Within r2SCAN+rVV10, the reaction SiH(NMe2)3 → SiH(NMe2)2* + NMe2* (dissociative adsorption) on SiO2(0001) (α-quartz, bare, siloxane termination) (slab area 1.44 nm² per cell) (remark: another bond may react more easily; may be largely strain) is found to have a ΔZPE_rxn (separated reactants → product) of 0.04 eV. Within r2SCAN+rVV10, the etch step F(g) → F (on the site's neighbour Si), with the surface's Si-Si parted (the first reaction of F• near the Si-Si back bond of (*Ge)(*Si)(*SiF)SiF; Ge in place of one of the site's Si neighbours) on Si(100)-(2×1), with one F on each dimer atom (1.18 nm² cell) is found to have a ZPE(product) − ZPE(separated reactants) of 0.05 eV.